Cs2NaCrH6 [P-3m1] / r2SCAN / elastic constant C11: 26.3 GPa / elastic constant C12: 8.9 GPa / elastic constant C13: -1.7 GPa / elastic constant C33: 40.8 GPa / elastic constant C44: 3.3 GPa / elastic constant C14: 0.3 GPa